1. IrCsS2 (P6_3/mmc): LDA (VWN) calculated band gap 1.05 eV
2. ZrMgLi2SeS3 (Pm): LDA (VWN) calculated band gap 0.54 eV
3. WZrS3Se (Pm), +4.5% [001] uniaxial strain, lateral dimensions fixed: r2SCAN+rVV10 calculated band gap 0.00 eV
4. Al4Ga2P3Sb3 (P-4m2): N12-SX calculated band gap 1.24 eV
5. ScMgS2 (R-3m): HSE06 calculated band gap 0.00 eV
6. stannic oxide (I4/m), in the PbO2 lattice: HSE06 calculated band gap 2.22 eV [lab value: SnO2 (P42/mnm): band gap 3.6 eV (n-type)]
7. NbHfS4 (P2/m): LAK calculated band gap 0.00 eV
8. CdGa3 (Cmmm), +2% uniaxial strain along [010]: r²SCAN calculated band gap 0.00 eV